Calculated properties

Al<sub>3</sub>RhCa<sub>2</sub> (R-3m), Ca-site La (La<sub>Ca</sub>), 1 in 8 by r2SCAN => electronic DOS in a window of about ±0.4 eV centered on the Fermi energy 0.488 states/eV per atom
Sc5Pt4Sn (P4/mmm) by optB88-vdW => electronic DOS in a window of about ±0.4 eV centered on the Fermi energy 0.703 states/eV per atom
trigonal barium disilicide (P-3m1), Ba-site Sc (Sc<sub>Ba</sub>), 25% Sc by r²SCAN+SOC => electronic DOS in a window of about ±0.4 eV centered on the Fermi energy 0.292 states/eV per atom
GaMn<sub>4</sub>V<sub>3</sub> (Pmmm), Ga-site Hg (Hg<sub>Ga</sub>), 1 in 4 by optPBE-vdW (remark: doubtful: the result may owe much to the strain of another method's geometry) => electronic DOS in a window of about ±0.4 eV centered on the Fermi energy 0.800 states/eV per atom, spin polarization near the Fermi level -6.88 %, total spin magnetic moment of the cell 12.63 μB, largest atomic spin magnetic moment 2.089 μB